DFT results

crystal  space group  system  theory  remark  result  measured
chalcopyrite MgSiAs2  -  (110) face, film 8.4 angstroms in thickness  DFT-PBEsol  -  electron affinity (EA) 4.3 eV  -
SrNi2Ge2  I4/mmm, no. 139  (100) face, film 6.3 angstroms in thickness  DFT-PBEsol  doubtful: it includes the strain energy of another functional's geometry  surface energy per unit area 1.2 J m⁻²  -
ordered Ga0.5Al0.5As  C2, no. 5  (100) face, film 14.2 angstroms in thickness  PBE0@PBE  -  theoretical minimum vertical band gap 2.136 eV  -
corundum-type Ga2O3  -  (0001) face, film 13.5 angstroms in thickness  DFT-PBEsol  -  electron affinity (EA) 4.1 eV  Ga2O3 (C2/m): electron affinity 4 eV
CsI3  Pnma, no. 62  (001) face, film 10.1 angstroms in thickness  DFT-r2SCAN  -  ionization potential 6.2 eV  -
Zr2CN  P4/mmm, no. 123  (110) face, film 7.0 angstroms in thickness  PET-OMat-S (machine-learned potential)  -  surface energy per unit area 1.4 J m⁻²  -
graphite (C)  P6_3/mmc, no. 194  2D slab, number of layers: 2  rVV10  -  energy of cleavage 0.5 J m⁻²  -
C11b WSi2  -  Ni atom occupying a Si lattice site, substitution level 1/18  DFT-PBE  -  a 3.213 Å; c 7.944 Å; average distance from the dopant site to its 10 nearest neighbors 2.599 Å; change in average atomic volume -0.087 %  -
MoFeCo2P2  P-62m, no. 189  neutral Co-on-Fe antisite defect, 36-atom supercell, elemental reference states  PET-OMat-S (machine-learned potential)  -  ΔEf 0.1 eV  -
orthorhombic tridymite (SiO2)  C222_1, no. 20  Ga atom occupying a Si lattice site, x_Ga = 25%  DFT-PBE  -  total magnetic moment per cell 1 μB; max. atomic spin moment ms 0.273 μB  -
wurtzite MgTe  P63mc  (11-20) surface, 4.6 Å film  DFT-PBEsol  -  theoretical bandgap energy 3.0 eV  bulk MgTe (β, wurtzite, P63mc): band gap 3.49 eV (direct)
ScYN2  -  (11-20) film, about 8 Å thick  DFT-HSE06  -  ionization potential 3.5 eV  -